Computed values

formula & space group & case & functional & remark & result & observed \\
\hline
Na2ScInI6 & No. 146 & - & DFT-LDA & - & V/N 35.6 Å³ per atom & - \\
Lu3HfPd4 & No. 8 & - & r²SCAN+SOC & doubtful: it includes the strain energy of another functional's geometry & mixing energy relative to LuPd and HfPd in the Cmcm structure 11.49 meV/atom & - \\
YAuSe2 & No. 166 & - & r²SCAN & - & density ρ 6.072 g/cm³; mean nearest-neighbour distance 2.517 angstrom; cell length a 4.252 angstrom; cell length c 23.25 angstrom; Se-site bond distance averaged over the first neighbor shell 2.401 angstrom & - \\
Ca2MgO3 & No. 71 & under an applied pressure of 3 GPa & CAM-B3LYP & - & computed bandgap 9.15 eV & - \\
MoGe & No. 63 & - & HSE & - & density of electronic states g(E) within roughly 0.2 eV on either side of the Fermi level 0.386 states/eV per atom; mean Fermi speed 4.293 10⁵ m/s & - \\
Si3Ge11 & No. 160 & - & PET-OMAD-S (machine-learned potential) & without LO-TO splitting & maximum zone-center phonon frequency (no LO-TO splitting) 389 cm⁻¹ & - \\
Mg2Ge2PBi2As & No. 5 & - & GGA-PBEsol & - & polycrystalline shear modulus in the Voigt-Reuss-Hill approximation 17.07 GPa; aggregate Young's modulus Y (VRH) 45.35 GPa; frequency of the highest optical mode at Γ in the computed cell 343.3 cm⁻¹; mixing energy relative to Mg2Ge2PAs3 and Mg2Ge2PBi3 in the C2 structure 27.95 meV/atom; Poisson's ratio νH in the Hill approximation 0.329; longitudinal sound speed in the polycrystalline material 3.533 km s⁻¹ & - \\
SrGa2SiN4 & I-42m & on the lattice of CaGa2SiN4 & r²SCAN & - & mean nearest-neighbour distance 1.873 angstrom; avg. NN distance at the Sr site (4 neighbors) 2.383 angstrom & - \\
AgCN & P6mm & - & optB88-vdW & doubtful: it relaxed to a cell whose proportions differ from the given one's by over 8% & formation enthalpy 0.39 eV atom⁻¹ & AgCN (R3m): formation enthalpy = 146.2 kJ/mol (298.16 K) \\
W3Pd & No. 223 & - & GGA-PBEsol & - & bulk modulus B0 299 GPa & - \\
TaAu3 & No. 123 & - & r²SCAN & - & density ρ 18.37 g/cm³; mean nearest-neighbour distance 2.876 angstrom; cell length a 2.933 angstrom; cell length c 8.113 angstrom; avg. NN distance at the Ta site (12 neighbors) 2.882 angstrom & - \\
InAlGe2 & No. 123 & - & GGA-PBEsol & - & formation enthalpy 0.14 eV atom⁻¹ & - \\
KPbIrH6 & F-43m & - & LC-ωPBE & without LO-TO splitting & maximum zone-center phonon frequency (no LO-TO splitting) 2070 cm⁻¹ & - \\
Li2PtIn & No. 216 & - & DFT-LDA & - & formation enthalpy -0.59 eV atom⁻¹ & - \\
MgAg2SnS4 & I-4 & - & GGA-PBEsol & without LO-TO splitting & maximum zone-center phonon frequency (no LO-TO splitting) 342 cm⁻¹ & - \\
Sc2GeSnO6 & R3 & - & GGA-PBEsol & without LO-TO splitting & maximum zone-center phonon frequency (no LO-TO splitting) 625 cm⁻¹ & - \\